formula & symmetry & case & theory & remark & result \\
\hline
c-BN & - & Ni substitutional on B, charge 0, spin 3/2, about Td symmetry, nucleus: B with 4 N at 1.55 to 1.56 Å, 5.12 Å from the atom with the most spin, mean of 12 alike & hybrid DFT (HSE06) & in a test radical the isotropic part was over 25% off the all-electron value & boron-11 hyperfine tensor eigenvalue closest to zero -0.04 MHz; ¹¹B principal hyperfine component A2 (intermediate in magnitude) 0.07 MHz; ¹¹B hyperfine tensor eigenvalue of largest magnitude 0.63 MHz; core-polarization correction to the ¹¹B Fermi-contact hyperfine coupling -0.06 MHz \\
ZrSiO4 & I41/amd & Ir on Si's site & hybrid DFT (HSE06) & - & shortest Ir–O bond length, q = 0 1.85 angstrom; off-center distance of the Ir dopant, charge state 0 0.01 angstrom; shortest Ir–O bond length, q = -1 1.88 angstrom; off-center distance of the Ir dopant, charge state -1 0.08 angstrom; shortest Ir–O bond length, q = -2 1.95 angstrom; off-center distance of the Ir dopant, charge state -2 0.83 angstrom \\
bare, unpassivated (110) InP & - & Si atom (in Cl2HSi; bonded to H and 2 Cl, and to P of the surface) of reacted SiHCl3 (split into Cl2HSi (on P) and Cl (on In)), adsorbed at an areal density of 0.68/nm² & PBEsol ΔSCF on r2SCAN+rVV10 geometries & its lab check passed, but had no case like this; other products may be lower & Si 2p3/2 binding energy (referenced to the vacuum level of the adsorbate-free surface, calibrated to one measured line) 107.08 eV \\
initially bare monoclinic WO3(001), after replacing 2.8 O per nm² by 2 F each & - & reaction O(surface) + 2 HF(g) → 2 F(surface) + H2O(g), 1.08 nm² cell & r2SCAN+rVV10 & not checked against measurements & average reaction energy from zero to this coverage -0.96 eV; average reaction energy from 1.8 per nm² to this coverage -0.97 eV \\
adsorbate-free Rh (111) facet & - & C atom (in C5H5Ru; bonded to H, 2 C and Ru; one of 5 alike) of reacted RuCp2 (split into C5H5Ru (on Rh) and C5H5 (on Rh)), adsorbed at an areal density of 1.01/nm² & r2SCAN on r2SCAN+rVV10 geometries & other products may be lower & atoms-in-molecules (AIM) charge on C in the ground state -0.13 e; C Bader charge (core-hole state, incl. hole charge) -1.24 e; extra electrons in the adsorbate's Bader volumes with the core hole relative to the ground state (overestimate of charge transfer) 0.87 \\
interstitial Al inside the layer in free-standing monolayer 2H-MoSe2 & - & - & rev-vdW-DF2 & its charges may be different centres & equilibrium charge state at midgap 0.00 e \\
CH3 adlayer on the Al-terminated Ni2Al3 (10-11) facet & - & supercell area of 1.21 nm² & RPBE//rev-vdW-DF2 & not checked against measurements; the surface itself rearranges; may be far too high, as forms that rebuild the surface were set aside & coverage-averaged adsorption energy at 11.6/nm², per adsorbate, negative when stable -1.15 eV \\
interstitial oxygen near the interface between HfO2 and Si(001) & - & 0.9 Å inside the Si at interface 2, the lower (001) face against HfO2, bonds to 2 Si in the 0 charge state and to 2 Si in the -2 charge state & DFT (r2SCAN) & one site in one model; one charge is only metastable; its rebonding leaves an atom further out short of a bond; the defect moves or rebonds away from this site; the same calculation in HSE06 missed its lab check & -1/-2 trap level above the silicon valence band edge -0.56 eV \\
ZnTe:Br (F-43m, N_Br = 5.6×10²⁰ cm⁻³, 3.12% of Te sites) & - & periodically repeated neutral impurity, at the pure host's r2SCAN+rVV10 lattice constants, SOC not included & TASK on r2SCAN geometries & the same calculation in HSE06 missed its lab check & theoretical host band gap change from the same number of free electrons alone (jellium countercharge, no dopant atoms) -0.024 eV \\
the gas-phase oxidative addition Co(CH2CHCH2)(CO)2 + H2O → CoH(CH2CHCH2)(OH)(CO)2 & - & - & r2SCAN-D4//ωB97X-D3(BJ) & the same calculation in ωB97M-V missed its lab check on transition metals' reaction enthalpies; a species has a lower, rearranged form; the path may end in a higher isomer of the product & molar reaction enthalpy ΔrH at T = 298 K 58.1 kJ/mol \\
anatase TiO2 & I41/amd, no. 141 & N substitutional on O, N↑ − N↓ equivalent to 0 μB at q = +5 and 1 μB at q = +4 & HISS + one-dimensional multiphonon theory with HSE06 coupling & it has rearranged away from the named sites; one charge is never the lowest (negative U); an unsure charge correction; from an extrapolated curve; other routes probably dominate; such values missed their lab check badly, and real capture can be far faster & direct MPE electron capture cross section at 300 K (initial charge +5) 1.1e-14 cm² \\
amorphous 2:1:2 indium-gallium-zinc oxide & - & Zn atom (bonded to 4 O; 3.82 Å from the defect) at an O vacancy holding two H (charge 0; as two H on metals; the missing O was bonded to 1 In, 1 Ga and 1 Zn; nearest metals Ga at 1.7 Å, Zn at 2.1 Å, In at 2.2 Å, Zn at 3.4 Å and Ga at 3.5 Å) & HSE06 on r2SCAN geometries & such values missed their lab check; a learned potential made the glass; the sign means little, as η is near 1 & ⁶⁷Zn NMR quadrupolar coupling parameter C_Q -22.8 MHz \\
reaction TaI5(g) + (CH3)3CNH2(g) → TaN(s) + 1/4 CH3C(CH2)CH3(g) + CH2CCH2(g) + 5 HI(g) & - & - & optB88-vdW//rev-vdW-DF2 & this method missed its lab check, putting depositions too far uphill & electronic energy change of the reaction, ΔE 4.67 eV; reaction free energy at 200 °C with each gas at 1 bar 1.04 eV; reaction free energy at 300 °C with each gas at 1 bar 0.46 eV; reaction free energy at 400 °C with each gas at 1 bar -0.13 eV \\
(2×1) Si(100) with Cl on every dimer atom, one each & - & etch step (*Si)2SiCl2 + Br(g) → (*Si)SiBrCl2 + *Si• (Br• breaking the Si-Si back bond; once the site has reacted with 1 Cl2), 1.18 nm² supercell & transition-state theory on HSE06-D3(BJ)//r2SCAN+rVV10 with a ωB97M-V cluster correction & r2SCAN+rVV10 missed its lab check on barriers; includes the strain of a crowded layer; semilocal DFT tends to lower or remove radicals' barriers; the path was followed in a higher electronic state & log10 of the kinetic constant in s⁻¹ for the adsorbed molecule passing over the barrier at 25 °C 7.5; log10 of the kinetic constant in s⁻¹ for the adsorbed molecule passing over the barrier at 250 °C 9.5 \\
amorphous In-Ga-Zn oxide (In:Ga:Zn = 3:1:1) & - & O atom (of a hydroxyl; neighbours In at 2.18 Å (which has 6 O), In at 2.21 Å (6 O), In at 2.44 Å (6 O); H at 0.994 Å; 0.99 Å from the defect) at interstitial H (charge +1; as a hydroxyl; nearest metals Zn at 2.2 Å, In at 2.4 Å, In at 2.6 Å, Ga at 2.6 Å and In at 2.9 Å), 1 eV broadening, energy scale calibrated to ZnO's measured peak & r2SCAN with a full core hole & such values missed their lab check; a learned potential made the glass & O K-edge absorption threshold (taken at a cross-section of 0.25 Mb) 533.17 eV; absorption-weighted mean photon energy ⟨E⟩ at the O K edge from 528 to 548 eV 539.43 eV; photon energy of the 1st of 3 absorption maxima at the oxygen K edge 534.6 eV; energy position of oxygen K-edge XANES peak 2 of 3 538.9 eV; energy of the 3rd of 3 absorption maxima at the oxygen K edge 546.1 eV \\
amorphous In2O3 & - & In atom (bonded to 7 O; 3.65 Å from the defect) at an O vacancy with one H 2.1 Å away (charge -1; as H on metal; the missing O was bonded to 3 In; the metals nearest to the vacant site are In at 1.6 Å, In at 1.8 Å, In at 2.1 Å, In at 3.6 Å and In at 3.8 Å) & DFT (r2SCAN) & such values missed their lab check, which had only other elements; a learned potential made the glass; it may ionize in a larger cell; metals trap two of the electrons, and in HSE06 such forms are almost never as stable as charge +1 & ¹¹⁵In nuclear quadrupole coupling constant (C_Q) 105 MHz; electric field gradient asymmetry parameter 0.57 \\
polar orthorhombic (Pca21) Hf0.5Zr0.5O2 with Ba on 3.12% of the cation sites and W on 3.12% of the cation sites & - & zero stress, one Hf15Zr15BaWO64 special quasirandom structure (SQS) & DFT (PBEsol) & not checked against measurements & unit-cell dimension a 5.265 angstrom; cell length b 5.060 angstrom; c 5.084 angstrom \\
AlN (0001) surface, H-covered & - & reaction N2H4(g) + H* → N2H3* + H2(g) (exchange with a surface group; the molecule's H atom bonds to the surface group's H atom, and the rest of the molecule stays on the surface) at a surface Al atom, H on three of every four top atoms, 1.00 nm² cell & HSE06-D3(BJ)//r2SCAN+rVV10 & not checked against measurements & activation energy from the adsorbed state 0.59 eV; ETS relative to the separated reactants -2.87 eV \\
Si3N4 on the polar planes of Al0.25Ga0.75N & - & Si atom (bonded to 3 N at 1.73 to 2.10 Å and 1 Ga at 2.53 Å; 2.5 Å from the defect's centre; 1.7 Å into the amorphous Si3N4 from the interface at the metal face (0001) of Al0.25Ga0.75N) at a Ga dangling bond (backed by three N) (charge -1; 0.5 Å into the Al0.25Ga0.75N from the interface at the metal face (0001) of Al0.25Ga0.75N) in a stack & r2SCAN ΔSCF on HSE06 geometries & atoms' shifts narrowly missed their lab check; one small model of the interface; the defect has rebonded away from its first site; the frozen core made Si's shifts 12% too large in test molecules & Si 2p binding energy shift with respect to the same atom without the defect -1.48 eV \\
rhombohedral YOF & R-3m, no. 166 & Be substitutional on Y & DFT (r2SCAN) & - & shortest Be–F bond length, q = +3 1.59 angstrom; off-center distance of the Be dopant, charge state +3 1.08 angstrom; shortest Be–O bond length, q = +1 1.60 angstrom; off-center distance of the Be dopant, charge state +1 0.79 angstrom; shortest Be–O bond length, q = -1 1.61 angstrom; off-center distance of the Be dopant, charge state -1 1.03 angstrom \\
non-crystalline Ga-Zn oxide of metal composition Ga:Zn = 1:1 & - & O atom (bonded to 3 Ga; 3.16 Å from the defect) at an O vacancy (charge 0; the missing O was bonded to 2 Ga and 1 Zn; nearest metals Ga at 1.2 Å, Ga at 1.6 Å, Zn at 2.1 Å, Zn at 2.8 Å and Ga at 3.2 Å) & DFT (r2SCAN) & such values missed their lab check; a learned potential made the glass & ¹⁷O quadrupolar coupling constant C_Q 5.61 MHz; electric field gradient asymmetry parameter 0.42 \\
Pca2_1 ZrO2 (101) slab in vacuum (8 cation layers) & - & 1 by 2 cell, polar axis c, positive face gains 3 F⁻ and negative face has as many O swapped out for F per 74 Å² cell & r2SCAN on r2SCAN+rVV10 geometries & not checked against measurements & E_vac at the face with positive polarisation charge referenced to E_vac at the face with negative polarisation charge 0.15 eV \\
amorphous In-Ga-Zn oxide (In:Ga:Zn = 1:4:1) & - & O atom (bonded to 2 In and 2 Ga at 1.89 to 2.47 Å), defect-free, quenched sample 8 & HSE06 on r2SCAN geometries & such values missed their lab check; a learned potential made the glass & ¹⁷O quadrupolar coupling constant C_Q 3.87 MHz \\
wurtzite GaN & P63mc & Fe on Ga's site next to Sn on Ga's site, charge +1, spin 5/2, about Cs symmetry, nucleus: Ga with 4 N at 1.92 to 1.97 Å, 3.23 Å from the atom with the most spin, mean of 2 alike & hybrid DFT (HSE06) & the isotropic part lacks core polarization & ⁶⁹Ga A-tensor eigenvalue of least magnitude 5.55 MHz; ⁶⁹Ga A-tensor eigenvalue of intermediate magnitude 6.27 MHz; ⁶⁹Ga A-tensor eigenvalue of largest magnitude 9.12 MHz \\